Co3Ga (P63/mmc), (0001) face, 4.0 Å thick by PBEsol => average nearest-neighbor distance 2.399 Å, z_max − z_min of the slab's atomic positions 2.498 Å, shortest nearest-neighbor distance 2.357 Å
CoSiV (F-43m), arsenic atom occupying a silicon lattice site (As(Si)), 1/8 substitution by r²SCAN (remark: doubtful: it includes the strain energy of another functional's geometry) => substitutional energy 0.4 eV
alpha-gallia, (0001) face, 6.8 Å thick by revPBE (remark: doubtful: it includes the strain energy of another functional's geometry) => E_surf 0.8 J m⁻²
GeNi4Si3 (Pm), cobalt atom occupying a silicon lattice site (Co(Si)) (site 1 of 3), 1/12 substitution by r²SCAN (remark: doubtful: it includes the strain energy of another functional's geometry) => substitutional energy 1.5 eV
Mo3S2Se4, ultrathin sheet by HSE06 => electron affinity (EA) 3.9 eV
zirconium mononitride (ZrN), thin (10-10)-oriented layer, approximately 8 Å thick, with Hf on the outermost Zr sites by PBEsol => density of states within about 0.2 eV of the Fermi energy 0.377 states/eV per atom
LiNbO2 (P63/mmc), neutral O vacancy, 32-atom cell by HSE06 => calculated max. energy gap near EF 1.791 eV, calculated electronic gap between occupied and empty levels 1.791 eV
dinickel germanide (Ni2Ge) (P63/mmc), (10-10) face, 6.9 Å thick by PET-OMat-S (machine-learned potential) => E_surf 1.6 J m⁻²